Computed values

compound & space group & system & theory & remark & result \\
\hline
ZnO & - & (V$_{O}$–Si$_{Zn}$) defect complex, net spin 1 μB at charge +3 and 0 μB at charge +2 & HISS & one charge is never the lowest (negative U); the pair isn't bound at some charges; such values missed their lab check & Franck–Condon shift d$_{FC}$ in charge state +3, from the geometry of charge state +2 1.23 eV; Huang–Rhys factor in charge state +3, starting from the geometry of charge state +2 64; effective mode energy in charge state +3, one-dimensional +3/+2 configuration coordinate 17 meV; Franck–Condon shift d$_{FC}$ in charge state +2, from the geometry of charge state +3 1.08 eV; Huang–Rhys factor in charge state +2, starting from the geometry of charge state +3 42; effective mode energy in charge state +2, one-dimensional +3/+2 configuration coordinate 22 meV \\
diamond (C) & - & (H$_{i}$–B$_{C}$) defect complex, net spin 0 μB at charge 0 and 1 μB at charge -1 & HISS & the pair isn't bound at some charges; such values missed their lab check & Franck–Condon shift d$_{FC}$ in charge state 0, from the geometry of charge state -1 1.70 eV \\
monoclinic HfO2 & P21/c & Mg on Hf's site next to Ti on Hf's site, net spin 0 μB at charge 0 and 1 μB at charge -1, in a metastable form at charge 0 & HISS & may be a broken-symmetry spin state; one charge is never the lowest (negative U); from an extrapolated curve; such values missed their lab check & Franck–Condon shift d$_{FC}$ in charge state 0, from the geometry of charge state -1 1.43 eV; Huang–Rhys factor in charge state 0, starting from the geometry of charge state -1 48 \\
cubic Y$_{2}$O$_{3}$ & - & Zr$_{Y}$, on the Y site with 6 O neighbours at a mean 2.28 Å, net spin 0 μB at charge +1 and 1 μB at charge 0, in a metastable form at charge +1 & HISS & from an extrapolated curve; such values missed their lab check & Franck–Condon shift d$_{FC}$ in charge state 0, from the geometry of charge state +1 1.15 eV; Huang–Rhys factor in charge state 0, starting from the geometry of charge state +1 22 \\